Crystal & Symmetry & Case & Method & Remark & DOS within ~0.4 eV of E$_F$ [states/eV per atom] \\
\hline
Pt$_2$AgSn$_4$ & No. 166 & antimony replacing tin ($\mathrm{Sb_{Sn}}$) (4-fold site), 1 out of 16 & DFT-LDA & - & 0.364 \\
MgScCu$_2$Ga$_2$ & No. 164 & neutral magnesium-site vacancy ($\mathrm{V_{Mg}}$), supercell size: 36 atoms & r²SCAN+rVV10 & - & 0.444 \\
AuAg & No. 164 & neutral argon interstitial defect ($\mathrm{Ar_{i}}$), supercell size: 36 atoms & r²SCAN+D4 & doubtful & 0.294 \\
CaAu2Ge2 & I4/mmm & Sb substituting for Ge, 1 in 10 & GGA-PBEsol & - & 0.299 \\
ZrNbCN & P4mm & - & BEEF-vdW & - & 0.359 \\
Ru8GeSi7 & P4/mmm & - & AM05 & - & 0.171 \\
Zr$_4$Ru$_5$Ga & No. 123 & neutral zirconium-site vacancy ($\mathrm{V_{Zr}}$) (14-fold site), supercell size: 40 atoms & r2SCAN meta-GGA & - & 0.401 \\
TiS & No. 187 & tungsten replacing titanium ($\mathrm{W_{Ti}}$), 1 out of 18 & rev-vdW-DF2 & - & 0.385 \\